With PBE0, we obtain for a defect pair of a Si-for-Hf substitution and a Si-for-Hf substitution in monoclinic HfO₂ in #14 a binding energy (positive if they attract) (Si_Hf(0) + Si_Hf(+1) → Si_Hf–Si_Hf(+1)) of 0.92 eV, a binding energy (positive if they attract) (Si_Hf(0) + Si_Hf(0) → Si_Hf–Si_Hf(0)) of 0.69 eV and a binding energy (positive if they attract) (Si_Hf(-1) + Si_Hf(-1) → Si_Hf–Si_Hf(-2)) of 0.49 eV.